Computed values

| formula | space group | system | method | remark | result |
|---|---|---|---|---|---|
| Mo3ReSe8 (molybdenum rhenium selenide) | Imm2 | - | HSE12s | - | density of electronic states g(E) within roughly 0.4 eV on either side of the Fermi level 0.190 states/eV per atom |
| Cr-Pt-Ni compound CrPt2Ni | I-4m2 | Ag_Ni, 1 in 8 | r2SCAN | - | density of electronic states g(E) within roughly 0.4 eV on either side of the Fermi level 1.001 states/eV per atom; spin polarisation near the Fermi level -16.38 %; net spin magnetisation per cell 4.977 Bohr magnetons; maximum site-projected spin moment 3.178 Bohr magnetons |
| Zr2AgS4 (zirconium silver sulfide) | I41/amd | Va_S[0], 28-atom cell | HSE12s | - | density of electronic states g(E) within roughly 0.4 eV on either side of the Fermi level 0.366 states/eV per atom |
| ordered Zr0.5Ti0.5Se0.5Te1.5 | Pm | In_Ti, 1 in 4 | HSE06+D3(BJ) | doubtful: the average over energy may be far from the value at the Fermi level itself, and can even change the other way | density of electronic states g(E) within roughly 0.4 eV on either side of the Fermi level 0.190 states/eV per atom |
| V-Mo compound V10Mo | C2/m | - | HSE06 | - | density of electronic states g(E) within roughly 0.4 eV on either side of the Fermi level 1.139 states/eV per atom |
| Rh-Sn compound RhSn | P-3m1 | - | r2SCAN | - | density of electronic states g(E) within roughly 0.4 eV on either side of the Fermi level 0.400 states/eV per atom |
| Ir-Sn compound Ir5Sn7 | I4mm | Ru_Ir (9-fold site), 1 in 15 | PBEsol | - | density of electronic states g(E) within roughly 0.4 eV on either side of the Fermi level 0.412 states/eV per atom |
| PtPd8As2 (platinum palladium arsenide) | C2/m | - | r2SCAN | - | density of electronic states g(E) within roughly 0.4 eV on either side of the Fermi level 0.637 states/eV per atom |
| Ru-Cu-Al compound RuCu3Al8 | C222 | - | r2SCAN | - | density of electronic states g(E) within roughly 0.4 eV on either side of the Fermi level 0.373 states/eV per atom |
| Ti3Mo2Pt | P4/mmm | neutral H interstitial, 24-atom cell | OFR2 | - | density of electronic states g(E) within roughly 0.4 eV on either side of the Fermi level 0.911 states/eV per atom |
| Y4AlS3 (yttrium aluminum sulfide) | Cmmm | Va_Y[0] (next to 2 Al and 4 S), 32-atom cell | PBEsol | - | density of electronic states g(E) within roughly 0.4 eV on either side of the Fermi level 0.421 states/eV per atom |
| Mg2Sc2Ir4B (magnesium scandium iridium boride) | I4/mmm | Al_Mg, 1 in 8 | HSE06 | - | density of electronic states g(E) within roughly 0.4 eV on either side of the Fermi level 0.203 states/eV per atom |